{"formula": "Ba3CaZn2N2Sb2", "sg": "Pm", "xc": "SCAN", "remark": "doubtful: it includes the strain energy of another functional's geometry", "energy of mixing from Ca2ZnNSb and Ba2ZnNSb in the P21/m structure [meV/atom]": 17.68}